Simulation summary

When TiNiGePb (Pmn2₁) is calculated with PET-OMat-S (machine-learned potential), the bulk modulus B0 is 65 GPa.
When body-centered tetragonal ZnO is calculated with r2SCAN, the bulk modulus B0 is 138 GPa. Experimentally, ZnO (wurtzite, P63mc) has a bulk modulus of 139 GPa (low-temperature limit).
We ran PBEsol on fcc Au and found that its bulk modulus B0 is 177 GPa. When it is measured, the bulk modulus is 167 GPa (fcc, 298 K).
When TaW (Pm-3m) is calculated with MACE-MPA-0 (machine-learned potential), the bulk modulus B0 is 294 GPa.
We ran rigid-ion Morse (force field) on ordered Mg₀.₇₅Zn₀.₂₅O (Pm-3m) and found that its bulk modulus B0 is 173 GPa.
We ran PBEsol on B2 LiMg (Pm-3m) and found that its bulk modulus B0 is 27 GPa.
When MgAg₂SiS₄ (Aem2) is calculated with MACE-MPA-0 (machine-learned potential), the bulk modulus B0 is 54 GPa.
We ran PET-OMat-S (machine-learned potential) on CoCu3 (R-3m) and found that its bulk modulus B0 is 153 GPa.
When ordered Cd₀.₇₅Hg₀.₂₅S₀.₇₅Se₀.₂₅ (P3m1) is calculated with Stillinger-Weber (force field), the bulk modulus B0 is 59 GPa.
We ran PBEsol on CuPt-ordered Ga₀.₅Al₀.₅As and found that its bulk modulus B0 is 65 GPa.
When wurtzite AlN is calculated with PBE, the bulk modulus B0 is 193 GPa. In the lab, it shows a bulk modulus of 194 GPa (4-coordinated).
We ran PET-OMat-S (machine-learned potential) on HgVAl₄Se₈ (F-43m) and found that its bulk modulus B0 is 64 GPa.
We ran r²SCAN+rVV10 on 2H-WS₂ (P6₃/mmc) and found that its bulk modulus B0 is 62 GPa. In the lab, it shows a bulk modulus of 61 GPa.
When YScGa₂N₄ (P2/m) is calculated with PET-OMat-S (machine-learned potential), the bulk modulus B0 is 176 GPa.
We ran PBE on WZ GaAs and found that its bulk modulus B0 is 56 GPa. Measurements on GaAs (F-43m) find a bulk modulus of 75.4 GPa (298 K, adiabatic).
When zinc blende CdS is calculated with r2SCAN, the bulk modulus B0 is 61 GPa. Measurements on CdS (greenockite, P63mc) find a bulk modulus of 60.7 GPa (single crystal, 298 K, adiabatic, constant electric field).
When GaAl₂As₃ (I-4m2) is calculated with PBE, the bulk modulus B0 is 64 GPa.
We ran PET-OMat-S (machine-learned potential) on Ti₂NbC₂N (I4mm) and found that its bulk modulus B0 is 266 GPa.
When cubic diamond (C) is calculated with PBE, the bulk modulus B0 is 430 GPa. In experiments on it, the bulk modulus is 443 GPa (diamond, 298 K).
We ran PBEsol on ThBi₂ (P4/nmm) and found that its bulk modulus B0 is 72 GPa.
We ran PBEsol on Li4CuF5 (I4/mmm) and found that its bulk modulus B0 is 64 GPa.
When MgS (F-43m) is calculated with PBEsol, the bulk modulus B0 is 57 GPa. In the lab, MgS (Fm-3m) shows a bulk modulus of 78.9 GPa.
When Pd5CuSn6 (P-3m1) is calculated with PBEsol, the bulk modulus B0 is 118 GPa.
We ran PBE on Rb2Cs2PBr (R-3m) and found that its bulk modulus B0 is 8 GPa.